a Ge vacancy near the interface of GeO2 on Ge(001) (5.1 Å into the Ge from interface 1, at a site bonded to 4 Ge) was studied in TASK (remark: one site in one model; one charge is only metastable; not converged with the cell's size; the same calculation in HSE06 missed its lab check), where its E(+1/0) − EV, with EV of Ge equals -0.47 eV and its E(-2/-3) − EV, with EV of Ge equals 0.75 eV.